Simulation summary

Ag₂AlCo₂GaO₆ (space group Pmm2, orthorhombic) / DFT (PBE) (remark: not the ground state) / density of states within about 0.4 eV of the Fermi level 0.349 states/eV per atom / spin polarisation near the Fermi level -89.82 % / largest spin moment on one atom 2.380 μB
MoN₂W (space group P3̄m1, trigonal), (101̄0) face, 4.9 Å thin film / DFT (r2SCAN) / surface energy 1.84 J/m2
Al₆As₃P₂Sb (space group Cm, monoclinic), neutral antimony on the aluminum site (site 2 of 4), 36-site supercell, all Δμ = 0 relative to the elemental phases / DFT (PBE) (remark: doubtful: it includes the strain energy of another functional's geometry) / formation energy 2.65 eV
AsNb₂P (space group Pc, monoclinic), (010) face, 14.3 Å thin film / DFT (PBE) / ionization potential 4.01 eV